Calculated properties

r2SCAN meta-GGA gives ErZr2Sn (Cmcm) a shear modulus of 34 GPa and a Young's modulus (Y) of 89 GPa. BEEF-vdW gives Mg3PtAl3Ge2 (P-62m) (compare: mixture) an energy of formation ΔE_f at the BEEF-vdW level of -0.407 eV/atom, a σ(ΔE_f) over the BEEF-vdW ensemble of 0.135 eV/atom, an uncertainty in the energy above the competing-phase mixture of 59 meV atom⁻¹ and an ensemble probability of stability against decomposition into its competing phases of 62 %.